Calculated properties

A Ga atom (bonded to 4 O; 3.10 Å from the defect) at interstitial H (charge +1; as a hydroxyl; nearest metals Ga at 2.3 Å, Ga at 2.6 Å, In at 2.7 Å, Ga at 2.9 Å and Ga at 3.1 Å) in low-density non-crystalline InGaZnO4 (mass density 4.75 g/cm³) was studied in HSE06 on r²SCAN geometries (remark: such values missed their lab check; a learned potential made the glass; includes a lasting rearrangement of the glass), where its ⁷¹Ga quadrupolar coupling constant C_Q equals 20.2 MHz.